{"formula": "a C dangling bond (backed by three Si) with added O near the interface of SiO2 on the polar faces of 4H-SiC", "case": "0.9 Å into the 4H-SiC from interface 2, the C face, (000-1), of 4H-SiC against SiO2", "xc": "HISS", "remark": "one site in one model; the site was built around H, so may be tight; a lower structure may be missing; not checked against measurements", "binding energy Eb referenced to an isolated O atom, positive for a bound state, with the defect charge unchanged at +1 [eV]": 4.30, "binding energy Eb referenced to an isolated O atom, positive for a bound state, with the defect charge unchanged at 0 [eV]": 3.55, "binding energy relative to an isolated O atom (positive if bound) with the Fermi level at the 4H-SiC valence band maximum [eV]": 4.20, "binding energy with respect to free atomic oxygen for a mid-gap Fermi level in 4H-SiC (positive means favourable) [eV]": 3.55}